Task: estimate the optB86b-vdW result for a parallel bilayer of H-WTe2 on SnS2 in AbC CaC stacking (site order bottom to top, uppercase = anion, coherently strained layers) (remark: not checked against measurements; rough, as the gap is nearly or fully closed; sensitive to the choice of valence shells).
Answer: energy relative to AbC AbA stacking 82.17 meV per unit cell and interlayer spacing d (between the facing atomic planes) 3.878 Å

Q: What does r²SCAN+rVV10 give for a parallel bilayer of H-WTe2 on ZrS2 midway between AbC AbA and AbC BcB stacking (site order bottom to top, uppercase = anion, coherently strained layers) (remark: not checked against measurements; rough, as the gap is nearly or fully closed)?
A: The energy relative to AbC AbA stacking is 20.72 meV per unit cell, the interlayer spacing d (between the facing atomic planes) is 3.376 Å and the electrostatic potential step Δφ across the slab (vacuum above minus below) is 451.8 mV.